## BeCa2N2 [No. 139]
PET-OMat-S (machine-learned potential) results
atomic volume: 14.7 A^3/atom